Simulation summary

When calcite-type aluminium orthoborate (R-3c) is calculated with r2SCAN meta-GGA, the high-frequency dielectric constant is 3.04, the lowest optical phonon frequency ω_opt(Γ) is 322 cm⁻¹ and the frequency of the highest optical mode at the Γ point (LO–TO splitting included) is 1452 cm⁻¹.
We ran HSE06 hybrid DFT on orthorhombic bismuth oxysulphide (Bi2O2S) (Pnnm) and found that its cell volume per atom is 17.9 A^3/atom.
We ran r²SCAN+rVV10 on RuO2 (Pbcn) (remark: only rough, in a semimetal) and found that its ωp,mid/ωp,max (principal values) is 0.52.
When orthorhombic Cs3 Se4 V1 (Pnma) is calculated with r2SCAN meta-GGA, the density is 4.12 g/cm^3, the energy above the lowest-energy combination of other phases is -71 meV/atom and the E_coh per atom is 3.43 eV atom⁻¹.
When the (010) surface plane of orthorhombic Ir3 O8 Rh1 (Cmmm) is calculated with r2SCAN meta-GGA, the E_surf is 1.83 J/m2.
When monoclinic Mg2 N8 Si5 (Cc) is calculated with r2SCAN meta-GGA, the K0 is 165 GPa.
When hexagonal C1 Ge1 V2 (P6_3/mmc) is calculated with r2SCAN meta-GGA, the r.m.s. velocity on the Fermi surface is 3.54 10⁵ m/s.
When hexagonal potassium hydride (KH) (P6_3/mmc) is calculated with HSE06 hybrid DFT, the calculated energy gap is 4.15 eV.
We ran r²SCAN with independent particles and G0W0's gap, at 589 nm on InWO4 (C2/m) and found that its birefringence Δn at 589 nm for a photon energy below the direct gap is 0.625 and its index of refraction at λ = 589 nm (if hν is below the direct bandgap) is 2.48.
We ran r2SCAN meta-GGA on the (001) surface plane of tetragonal Ca1 Mn1 Sn1 (P4/nmm) and found that its valence band maximum below the vacuum level is 2.64 eV.
We ran Boltzmann transport with scattering in proportion to the density of states (r²SCAN's bands fitted to HSE06's, with spin-orbit coupling) on cubic tetraarsenic trisulfide (As4S3) (P2_13) (temperature: 600, bands: hse06, doping: 21) and found that its S (n-type, 10²¹ cm⁻³, 600 K, 1/τ ∝ DOS) is -85 μV/K and its Seebeck coefficient at 600 K and a hole concentration of 10²¹ cm⁻³ with a scattering rate proportional to the density of states is 140 μV/K.
When CaRe6Si4 (P-6m2) is calculated with r2SCAN meta-GGA, the density is 12.94 g/cm^3, the energy above the lowest-energy combination of other phases is 187 meV/atom, the E_coh per atom is 6.16 eV atom⁻¹ and the N(EF) is 0.55 per eV per atom.